Simulation summary

## AuPd$_2$Y$_3$Mg$_3$ (10$\bar{1}$0) (space group #189), thickness t = 19.3 Å
HSE06 results
remark: doubtful: it includes the strain energy of another functional's geometry
specific surface energy: 1.17 J m-2

## Al$_4$InAsSb$_4$ (11$\bar{2}$0) (space group #160), thickness t = 8.7 Å
r2SCAN results
specific surface energy: 0.55 J m-2

## Pd$_2$ScY (1 1 0) (space group #123), thickness t = 4.7 Å
MS-PBEl results
remark: doubtful: it includes the strain energy of another functional's geometry
specific surface energy: 1.04 J m-2

## Zr$_3$Ca$_2$O$_8$ (1 0 0) (space group #12), thickness t = 5.2 Å
SevenNet-l3i5 (machine-learned potential) results
specific surface energy: 0.68 J m-2